Computed values

Al2MoW4 (R-3m) was studied in DFT-LDA (remark: doubtful: it includes the strain energy of another functional's geometry), where its mixing energy relative to Al2W5 and Al2Mo5 in the R-3m structure equals -24.00 meV/atom.